intermediate of the WO2(OH)-OWO2OH + H3PO4 reaction (WO3 cluster model, W–O cleavage, in water), 2 further explicit waters, etchant at 1 mol/L, a path on which the metal first binds the new group; at this point: with the bond whole and a new group other than water on the metal
functional: B3LYP-D4/C-PCM
W–O_LG distance (LG: leaving group): 1.857 Å

the third transition state in the aqueous cleavage of the W-O bond of WO2(OH)-OWO2OH (a cluster model of WO3) by HF, 3 further explicit waters, etchant at 1 mol/L, a path on which the metal first binds the new group; at this point: W-O breaks
functional: B3LYP-D4/C-PCM
W–O_LG distance (LG: leaving group): 3.234 Å
imaginary frequency magnitude: 67 cm-1

second activated complex formed when an aqueous HF2⁻ ion cleaves the tungsten–oxygen bond of the WO3 model compound WO2(OH)-OWO2OH, 4 further explicit waters, etchant at 1 mol/L, a path on which the metal first binds the new group; at this point: W-F forms
functional: B3LYP-D4/C-PCM
W–O_LG distance (LG: leaving group): 1.899 Å
imaginary frequency magnitude: 73 cm-1
length of the forming W–F bond: 3.428 Å
angle of the bond being formed to the leaving-group bond: 71 deg